Simulation summary

| formula | symmetry | system | functional | remark | A_iso(³³S) [MHz] | dipolar part T of the ³³S hyperfine tensor (A∥ = A_iso + 2T) [MHz] |
|---|---|---|---|---|---|---|
| monoclinic HfO2 | P21/c | S on O's site next to Sn on Hf's site, charge +1, spin 1/2, on the O site with 3 Hf at a mean 2.08 Å, about C1 symmetry, nucleus: S with 1 Sn at 2.33 Å, 2 O at 2.37 to 2.61 Å and 3 Hf at 2.48 to 2.88 Å, part of the defect and with the most spin | DFT-HSE06 | this charge is never the stable one; the isotropic part lacks core polarization | 28.5 | 51.2 |
| alpha-quartz O2Si | - | sulfur on the oxygen site complexed with an oxygen-site vacancy, charge +1, spin 1/2, about C1 symmetry, nucleus: S with 2 Si at 2.10 Å, part of the defect, 2.1 Å from the atom with the most spin | PBEsol on HSE06 geometries | this charge is never the stable one; the isotropic part lacks core polarization | 63.8 | 10.9 |
| AlN | - | sulfur on the nitrogen site complexed with sulfur on the nitrogen site, charge -1, spin 1/2, about Cs symmetry, nucleus: S with 4 Al at 2.21 to 2.37 Å, part of the defect, 3.35 Å from the atom with the most spin | r2SCAN on HSE06 geometries | the isotropic part lacks core polarization | 0.69 | 0.05 |
| BN | F-43m | O on N's site next to S on N's site, charge +1, spin 1/2, about Cs symmetry, nucleus: S with 4 B at 1.70 to 1.79 Å, part of the defect, 1.7 Å from the atom with the most spin | DFT-HSE06 | this charge is never the stable one; the isotropic part lacks core polarization | -14.3 | -0.76 |